Computed values

| Crystal | Symmetry | Case | Method | Remark | Formation energy from the elements [eV atom⁻¹] |
|---|---|---|---|---|---|
| Ta2W6NbMo | Amm2 | - | optB86b-vdW | doubtful: it includes the strain energy of another functional's geometry | -0.07 |
| CaPdCuGa2 | I-4m2 | - | DFT (PBEsol) | - | -0.50 |
| ScTaGa | P4/nmm | - | PBEsol+SOC | - | -0.40 |
| Sn2AgAu3In2Bi2 | P3m1 | - | HSE06 hybrid DFT | doubtful: it includes the strain energy of another functional's geometry | 0.01 |
| Cd4HgSe5 | I-4m2 | - | r2SCAN+D3(BJ) | doubtful: it includes the strain energy of another functional's geometry | -0.63 |
| Pb2Sn4S3Se3 | P2/m | - | DFT (PBEsol) | - | -0.48 |
| LaScO3 (lanthanum scandium oxide) | P-6m2 | - | DFT-LDA | doubtful: it includes the strain energy of another functional's geometry | -3.55 |
| Zr3Ti3GeSi2 | P-62m | - | PET-MAD-S 1.6 (machine-learned potential) | - | -0.81 |
| Ba4GeTeBr2 | P2/m | - | SCAN | doubtful: it includes the strain energy of another functional's geometry | -1.72 |
| Ba6HfZr3O14 | Amm2 | - | r2SCAN meta-GGA | - | -3.55 |
| Ni3GeTe2 | P6_3/mmc | - | rVV10 | - | -0.19 |
| Ta5W | Cmmm | - | PET-OMAD-S (machine-learned potential) | - | -0.02 |
| Cd2Hg4Zn6Te5Se7 | C2 | - | DFT (PBEsol) | - | -0.39 |
| In2GaV3C3Ge3 | - | freestanding sheet | r2SCAN meta-GGA | - | 0.31 |
| Ga5PAs4 | Imm2 | - | DFT (PBEsol) | - | -0.33 |
| La3PdPtGe4 | Cm | - | MS2 | doubtful: it includes the strain energy of another functional's geometry | -1.00 |
| Ca5Zn4Ga | P4/mmm | - | PET-OMat-S (machine-learned potential) | - | -0.29 |
| Ge3ZnO4 | Pm | - | r2SCAN+rVV10 | - | -1.24 |
| Ti3Ir2CuGaAl2 | Amm2 | - | PET-MAD-S 1.6 (machine-learned potential) | - | -0.76 |
| MgYPt2Si2 | P-3m1 | - | r2SCAN meta-GGA | - | -1.02 |
| La4P4SeS3 | Pmn2_1 | - | PET-OMAD-S+D3(BJ) (machine-learned potential) | - | -1.59 |
| ZrPtZnIn | F-43m | - | DFT (PBEsol) | - | -0.57 |
| Nb3Ir4Zn | P4/mmm | - | PET-OMat-S (machine-learned potential) | - | -0.45 |
| VGe2 (vanadium digermanide) | P6_222 | - | DFT (PBEsol) | - | -0.28 |